| Crystal | Space group | System | Method | Result | experimental value |
|---|---|---|---|---|---|
| rutile hafnium(IV) oxide | P4₂/mnm | - | HSE06 | calculated energy band gap 5.6 eV | HfO2 (phase not stated): band gap 5.93 eV |
| tetragonal Ti₂CN | I4₁/amd | - | r²SCAN | average volume per atom 10 Å³/atom | - |
| triclinic Ba₂Ga₂TaNbO₁₀ | P1̄ | - | r²SCAN | static dielectric constant 32 | - |
| monoclinic SrCa₅S₂Se₄ | C2/m | - | PET-OMat-S (machine-learned potential) | transverse sound velocity v_t of the polycrystalline aggregate 3.049 km/s; Θ_D (elastic) 338.2 K | - |
| trigonal ReWS₃Se | P3m1 | - | r2SCAN+D3(BJ) | average volume per atom 18 Å³/atom | - |
| La6MoO12 | R-3 | +0.75% biaxial strain in the (10-10) plane | r2SCAN+D3(BJ) | orientationally averaged electronic relative permittivity ε_r,∞ 4.564; directionally averaged long-wavelength refractive index 2.136 | - |
| tetragonal ordered Y₂Mg₀.₅Zn₀.₅ | P4/mmm | - | HSE06 | lowest q = 0 optical phonon frequency ν_opt (minus sign if imaginary) 67.03 cm-1 | - |
| Sr3Se2Te | P-3m1 | - | PBEsol | enthalpy of formation -1.9 eV atom⁻¹ | - |